Calculated properties

MgCo6P4 in P-6m2 by DFT (r2SCAN) → electrons per atom (filled shells, Co 3d) 8.0, band centre from the Fermi level (filled shells, Co 3d) -2.34 eV, electrons per atom (filled shells, P 3p) 3.8, band centre from the Fermi level (filled shells, P 3p) -5.56 eV
orthorhombic SnCoZr in #62 by DFT (r2SCAN) → field gradient Vzz (Zr) -2.87 ×10²¹ V/m², field gradient's asymmetry (Zr) 0.95, quadrupole coupling size (Zr) 12.2 MHz, highest NQR line (Zr) 3.25 MHz, field gradient Vzz (Co) 2.66 ×10²¹ V/m², field gradient's asymmetry (Co) 0.72